Computed values

r²SCAN+rVV10 gives one Sc atom on free-standing monolayer 1H-MoSe2 with a vacancy of one Mo and three of its Se neighbours (cut from the upper face) (where it lands from above) a Hirshfeld spin population of Sc, N↑ − N↓ of 0.15 μB, a shortest Sc–Se interatomic distance of 2.58 angstrom and a shortest Sc–Mo interatomic distance of 2.82 angstrom.
r²SCAN+rVV10 gives Sc/1T-TiS2 monolayer with one upper-face S monovacancy (one Sc atom, no substrate) (adatom binding site reached from the lower side) (remark: the spin state depends on the k-mesh) a Hirshfeld spin population of Sc, N↑ − N↓ of 0.06 μB and a spin moment of the whole cell (N↑ − N↓) of 4.99 μB.